First-principles data

* monoclinic Sn₃Se₄S₂ [Cm, No. 8]: r2SCAN+D3(BJ) ρ_calc 5.391 g/cc, ⟨dNN⟩ 2.640 angstrom, cell length a 36.89 angstrom, unit cell dimension b 3.775 angstrom, c-axis length 6.523 angstrom, ∠(a, c) of the conventional cell 93.19 deg